## NaAg3Cl4 [I-42m]
r2SCAN results
r2SCAN Eg w/o SOC: 1.88 eV

## tetragonal SrZnPF [P4/nmm, tetragonal]
r2SCAN results
r2SCAN Eg w/o SOC: 1.18 eV

## rhombohedral SrZnSbBr [R-3m, rhombohedral]
r2SCAN results
r2SCAN Eg w/o SOC: 0.31 eV

## monoclinic K2Tl2PbCl6 [C2/m, monoclinic]
r2SCAN results
r2SCAN Eg w/o SOC: 3.65 eV